transition state for the gas-phase protolysis reaction Ga(CH3)3 + CH3SH → Ga(CH3S)(CH3)2 + CH4, singlet path | ωB97X-D3(BJ) | Ga-C distance (breaking bond): 2.17 Å | Ga-C Mayer bond order (breaking bond): 0.62 | H-S distance (breaking bond): 1.59 Å | H-S Mayer bond order (breaking bond): 0.53 | Ga-S distance (forming bond): 2.44 Å | Ga-S Mayer bond order (forming bond): 0.54